| Compound | Space group | Case | Theory | Result |
|---|---|---|---|---|
| Hf2PSeSCl | - | sheet | GGA-PBEsol | average distance from each atom to its closest neighbor 2.541 Å; separation of the outermost nuclei along the surface normal 3.150 Å; cell parameter a 7.283 Å; cell parameter along the b axis 7.314 Å; S–neighbour distance averaged over the 3 closest atoms 2.521 Å; Se–neighbour distance averaged over the 3 closest atoms 2.654 Å |
| In2Sb2TeSe5 | - | sheet | GGA-PBEsol | average distance from each atom to its closest neighbor 2.767 Å; separation of the outermost nuclei along the surface normal 6.735 Å; cell parameter a 4.023 Å; cell parameter along the b axis 6.969 Å; Te–neighbour distance averaged over the 3 closest atoms 3.021 Å; Se–neighbour distance averaged over the 3 closest atoms 2.767 Å |
| HfZrWN3 | Imm2 | (010) surface, 4.5 Å film | GGA-PBE | average distance from each atom to its closest neighbor 2.168 Å; distance between the top and bottom atomic planes of the slab 2.847 Å; shortest interatomic distance 2.077 Å |
| (11-20)-oriented PbSnSeTe surface | R3m, #160 | slab thickness = 4.4 Å | GGA-PBEsol | average distance from each atom to its closest neighbor 2.805 Å; distance between the top and bottom atomic planes of the slab 2.190 Å; shortest interatomic distance 2.726 Å |